Calculated properties

4H-silicon carbide, fluorine in an interstitial position paired with aluminum substituting for silicon, at a hexagonal (h) Si lattice site, total spin moment 0 μB in the 0 charge state and 1 μB in the -1 charge state, a metastable rather than ground state in the 0 charge state | DD-r²SCAN (remark: a lower electronic state was found; one charge is never the lowest (negative U); one vibration describes it poorly; from an extrapolated curve; such barriers missed their lab check, and real ones can be far lower) | electron capture barrier E_b (classical, CCD, initial charge state q = 0): 0.84 eV